{"formula": "HfAuGa", "sg": "P-6m2", "case": "r2SCAN structure", "xc": "HSE06", "average Fermi velocity [×10⁵ m/s]": 5.02}